* rubidium sodium gold arsenide (RbNaAuAs) (space group P2₁/m): r2SCAN+rVV10 As 4p orbital occupancy per atom 4.4, normalized first moment of the occupied As 4p projected density of states about the VBM -1.71 eV
* lanthanum iridium gallium phosphide (La₂Ir₄GaP₃) (space group P4̄m2): r2SCAN Ga 4s orbital occupancy per atom 1.1, occupied Ga 4s band centre relative to E_F -7.30 eV, Ga 4p orbital occupancy per atom 2.0, P 3p orbital occupancy per atom 3.4, occupied P 3p band centre relative to E_F -5.26 eV
* MgB2O4 (space group C2/c): r2SCAN B 2p orbital occupancy per atom 1.0, normalized first moment of the occupied B 2p projected density of states about the VBM -5.44 eV, O 2p orbital occupancy per atom 5.0, normalized first moment of the occupied O 2p projected density of states about the VBM -3.32 eV
* ordered SrAgAs₀.₅P₀.₅ (space group P6̄m2): r2SCAN P 3p orbital occupancy per atom 4.6, normalized first moment of the occupied P 3p projected density of states about the VBM -2.85 eV
* Ba2Cu2FeF12 (space group P-1): r2SCAN+U F 2p orbital occupancy per atom 5.7, normalized first moment of the occupied F 2p projected density of states about the VBM -3.18 eV
* vanadium manganese cobalt silicide (VMn₄Co₁₀Si₅) (space group R3̄m): r2SCAN Si 3p orbital occupancy per atom 3.2, occupied Si 3p band centre relative to E_F -4.85 eV
* yttrium gold silicide (Y₂Au₃Si) (space group Fmmm): r2SCAN Y 4d orbital occupancy per atom 2.1, occupied Y 4d band centre relative to E_F -2.76 eV, Au 5d orbital occupancy per atom 9.6, occupied Au 5d band centre relative to E_F -5.02 eV, Si 3p orbital occupancy per atom 3.3, occupied Si 3p band centre relative to E_F -2.96 eV
* ordered Ba₀.₅Sr₀.₅AuP (space group P3̄m1): r2SCAN Ba 5p orbital occupancy per atom 6.0, occupied Ba 5p band centre relative to E_F -14.18 eV, Au 5d orbital occupancy per atom 9.7, occupied Au 5d band centre relative to E_F -5.43 eV, P 3p orbital occupancy per atom 4.5, occupied P 3p band centre relative to E_F -3.37 eV
* V₃(P₂O₇)₂ (space group P2₁/c): r2SCAN+U V 3d orbital occupancy per atom 3.2, occupied V 3d band centre relative to E_F -2.67 eV, P 3p orbital occupancy per atom 1.0, occupied P 3p band centre relative to E_F -7.96 eV, O 2p orbital occupancy per atom 4.8, occupied O 2p band centre relative to E_F -5.77 eV
* calcium nickel copper arsenide (Ca₂NiCuAs₂) (space group P6̄m2): r2SCAN As 4p orbital occupancy per atom 4.6, occupied As 4p band centre relative to E_F -3.03 eV
* barium silver bismuth chloride (BaAgBiCl₆) (space group P3̄1c): r2SCAN+rVV10 Bi 6p orbital occupancy per atom 1.9, Cl 3p orbital occupancy per atom 5.6, normalized first moment of the occupied Cl 3p projected density of states about the VBM -2.34 eV
* intermetallic Hf₄Fe₂In₅ (space group P2/m): r2SCAN In 5p orbital occupancy per atom 2.2, occupied In 5p band centre relative to E_F -3.05 eV
* niobium platinum germanide (Nb₉Pt₄Ge) (space group I4/mcm): r2SCAN Ge 4p orbital occupancy per atom 2.9, occupied Ge 4p band centre relative to E_F -3.81 eV
* C₁₃H₁₂CuN₂O₈ (space group P1̄): r2SCAN+rVV10 C 2p orbital occupancy per atom 2.5, normalized first moment of the occupied C 2p projected density of states about the VBM -5.47 eV, O 2p orbital occupancy per atom 4.8, normalized first moment of the occupied O 2p projected density of states about the VBM -3.83 eV
* intermetallic Ca₂MgPd₅Zn₂ (space group P4/mbm): r2SCAN Pd 4d orbital occupancy per atom 9.6, occupied Pd 4d band centre relative to E_F -2.97 eV, Zn 3d orbital occupancy per atom 10, occupied Zn 3d band centre relative to E_F -7.51 eV
* rubidium potassium iridium oxide (Rb₂K₂IrO₄) (space group C2/m): r2SCAN O 2p orbital occupancy per atom 5.1, normalized first moment of the occupied O 2p projected density of states about the VBM -2.90 eV
* Y3Mg3Pd2Al (space group P-62m): r2SCAN Y 4d orbital occupancy per atom 2.1, occupied Y 4d band centre relative to E_F -1.83 eV, Pd 4d orbital occupancy per atom 9.4, occupied Pd 4d band centre relative to E_F -3.26 eV, Al 3p orbital occupancy per atom 3.3, occupied Al 3p band centre relative to E_F -2.12 eV
* YbCmO4 (space group R-3m): r2SCAN Yb 5d orbital occupancy per atom 1.1, occupied Yb 5d band centre relative to E_F -3.23 eV, Yb 4f orbital occupancy per atom 13, occupied Yb 4f band centre relative to E_F -1.69 eV, occupation number n_6d per Cm atom 1.3, centroid of the occupied Cm 6d PDOS (E_F = 0) -3.63 eV
* intermetallic Ti₆AlBi₂ (space group P6̄2m): r2SCAN Bi 6p orbital occupancy per atom 3.9, occupied Bi 6p band centre relative to E_F -3.57 eV
* intermetallic LaNi₂Ga₃ (space group P6/mmm): r2SCAN Ga 4s orbital occupancy per atom 1.1, occupied Ga 4s band centre relative to E_F -6.86 eV, Ga 4p orbital occupancy per atom 2.3, occupied Ga 4p band centre relative to E_F -3.52 eV
* yttrium nickel indium germanide (Y₂Ni₄InGe₃) (space group P4̄m2): r2SCAN In 5p orbital occupancy per atom 2.3, occupied In 5p band centre relative to E_F -3.74 eV, Ge 4s orbital occupancy per atom 1.4, occupied Ge 4s band centre relative to E_F -9.20 eV, Ge 4p orbital occupancy per atom 3.1, occupied Ge 4p band centre relative to E_F -3.45 eV
* Sc₄C₂As (space group Cmcm): r2SCAN Sc 3d orbital occupancy per atom 1.7, C 2p orbital occupancy per atom 3.5, occupied C 2p band centre relative to E_F -2.04 eV, As 4s orbital occupancy per atom 1.6, occupied As 4s band centre relative to E_F -11.25 eV, As 4p orbital occupancy per atom 4.1
* intermetallic YAg₆Al₆ (space group Immm): r2SCAN Y 4d orbital occupancy per atom 2.3, occupied Y 4d band centre relative to E_F -2.08 eV, Ag 4d orbital occupancy per atom 9.7, occupied Ag 4d band centre relative to E_F -5.69 eV, Al 3p orbital occupancy per atom 2.4, occupied Al 3p band centre relative to E_F -3.55 eV
* chromium zirconium tantalum oxide (Cr₂ZrTaO₈) (space group Cmmm): r2SCAN+U O 2p orbital occupancy per atom 4.9, occupied O 2p band centre relative to E_F -3.42 eV
* Mn2FeGe3 (space group Cmmm): r2SCAN Mn 3d orbital occupancy per atom 5.9, occupied Mn 3d band centre relative to E_F -2.57 eV, Fe 3d orbital occupancy per atom 6.9, occupied Fe 3d band centre relative to E_F -2.60 eV, Ge 4s orbital occupancy per atom 1.5, occupied Ge 4s band centre relative to E_F -9.30 eV
* intermetallic BaIrGa (space group P6₃/mmc): r2SCAN Ga 4p orbital occupancy per atom 2.3, occupied Ga 4p band centre relative to E_F -2.83 eV
* Ba₂Sr₆MnTi₇O₂₂ (space group Cmm2): r2SCAN+U O 2p orbital occupancy per atom 5.1, normalized first moment of the occupied O 2p projected density of states about the VBM -4.00 eV
* HfVF6 (space group Fm-3m): r2SCAN+U Hf 5d orbital occupancy per atom 1.4, normalized first moment of the occupied Hf 5d projected density of states about the VBM -7.47 eV, V 3d orbital occupancy per atom 3.3, normalized first moment of the occupied V 3d projected density of states about the VBM -0.69 eV, F 2p orbital occupancy per atom 5.6, normalized first moment of the occupied F 2p projected density of states about the VBM -6.54 eV
* tetragonal EuTiO₃: r2SCAN O 2p orbital occupancy per atom 4.9, occupied O 2p band centre relative to E_F -5.13 eV
* intermetallic YMn₆In₆ (space group Imm2): r2SCAN Y 4d orbital occupancy per atom 2.3, occupied Y 4d band centre relative to E_F -2.28 eV, Mn 3d orbital occupancy per atom 5.6, occupied Mn 3d band centre relative to E_F -3.26 eV, In 5s orbital occupancy per atom 1.3, occupied In 5s band centre relative to E_F -5.81 eV
* intermetallic Mg₇In (space group I4/mmm): r2SCAN In 5s orbital occupancy per atom 1.7, occupied In 5s band centre relative to E_F -5.62 eV, In 5p orbital occupancy per atom 3.7, occupied In 5p band centre relative to E_F -2.50 eV
* barium plutonium zirconium oxide (Ba₃PuZr₂O₉) (space group P3̄m1): r2SCAN+U Zr 4d orbital occupancy per atom 1.8, normalized first moment of the occupied Zr 4d projected density of states about the VBM -3.75 eV, O 2p orbital occupancy per atom 5.0, normalized first moment of the occupied O 2p projected density of states about the VBM -2.74 eV